Simulation summary

Crystal; Symmetry; System; Theory; Remark; ²⁹Si a_iso [MHz]; Axial component b of the ²⁹Si hyperfine tensor (A∥ = a + 2b) [MHz]
diamond cubic Si; Fd-3m; Ni on Si's site, charge -2, spin 1, about C3v symmetry, nucleus: Si with 4 Si at 2.36 Å, 5.9 Å from the atom with the most spin, mean of 6 alike; r²SCAN on HSE06 geometries; the isotropic part lacks core polarization; -15.2; -1.67